According to HSE06 + SOC, CB electrons in Br6 Ca1 Th1 in Pmma has a Seebeck coefficient at 600 K (doping 1e+18 per cm³) of -628 μV/K, a Seebeck coefficient at 600 K (doping 1e+19 per cm³) of -429 μV/K, a Seebeck coefficient at 600 K (doping 1e+20 per cm³) of -231 μV/K and a Seebeck coefficient at 600 K (doping 1e+21 per cm³) of -51 μV/K.

At the r2SCAN + SOC level, electrons in Cs2MgFe(CN)6 in Fm-3m shows a Seebeck coefficient at 600 K (doping 1e+18 per cm³) of -824 μV/K, a Seebeck coefficient at 600 K (doping 1e+19 per cm³) of -626 μV/K, a Seebeck coefficient at 600 K (doping 1e+20 per cm³) of -429 μV/K and a Seebeck coefficient at 600 K (doping 1e+21 per cm³) of -237 μV/K.